First-principles data

crystal & symmetry & case & theory & remark & result \\
\hline
hydroxyl-terminated monoclinic HfO$_2$ ($\bar{1}$11) (terminal OH: 2.3 nm⁻², bridging OH: 2.3 nm⁻², H$_2$O: 2.3 nm⁻²) & - & N atom (in C8H25N4Sn; bonded to 2 C and Sn, and to Hf of the surface) of reacted Sn(NMe2)4 (turned into C8H25N4Sn (with H from the slab, on Hf and O)), coverage 0.76 per nm² & r2SCAN on r2SCAN+rVV10 geometries & other products may be lower & ground-state q$_{Bader}$(N) -1.22 e; N Bader charge (core-hole state, incl. hole charge) -1.18 e; increase in the adsorbate's Bader electron population with the core hole (an overestimate of the charge transfer) 0.20 \\
AlN & - & Zr$_{\mathrm{Al}}$–Ge$_{\mathrm{Al}}$ center, charge 0 & r2SCAN & - & atoms-in-molecules (AIM) charge of one nitrogen atom 2.0 Å from the defect's center -2.16 e; atoms-in-molecules (AIM) charge of one nitrogen atom 2.2 Å from the defect's center -2.20 e; mean Bader charge per atom for 2 N atoms lying 2.6 Å from the defect center -2.23 e; mean Bader charge per atom for 2 Al atoms lying 2.8 Å from the defect center 2.41 e; atoms-in-molecules (AIM) charge of one aluminum atom 2.9 Å from the defect's center 2.41 e; mean Bader charge per atom for 2 N atoms lying 3.0 Å from the defect center -2.17 e \\
NH$_2$- and NH-covered beta-phase Si$_3$N$_4$(10$\bar{1}$0) (4.5 and 4.5 per nm², respectively) & - & surface N atom (bonded to 2 H and Si, and to B of the adsorbate; donating 2 H bonds to N; 0.1 Å above the adsorbate-free surface's top heavy atom) beside intact adsorbed BCl3, coverage 0.76 per nm² & r2SCAN on r2SCAN+rVV10 geometries & - & ground-state q$_{Bader}$(N) -1.81 e; N Bader charge (core-hole state, incl. hole charge) -1.57 e \\
zinc-blende GaAs & F-43m & Ga on As's site next to N on As's site, charge -2, atom: N with 4 Ga at 2.03 to 2.12 Å, part of the defect & r2SCAN & - & N Bader charge q (ground state) -1.35 e \\
GaN & - & F$_{\mathrm{N}}$–Ca$_{\mathrm{Ga}}$ center, charge -1 & r2SCAN & - & net Bader charge of one nitrogen atom located 3.0 Å from the center of the defect, for the higher-valued of 2 kinds of site there -1.59 e; atoms-in-molecules (AIM) charge of one gallium atom 3.1 Å from the defect's center 1.62 e; atoms-in-molecules (AIM) charge of one nitrogen atom 3.1 Å from the defect's center -1.68 e; atoms-in-molecules (AIM) charge of one gallium atom 3.2 Å from the defect's center 1.60 e; atoms-in-molecules (AIM) charge of one nitrogen atom 3.4 Å from the defect's center -1.60 e; atoms-in-molecules (AIM) charge of one gallium atom 3.4 Å from the defect's center 1.60 e \\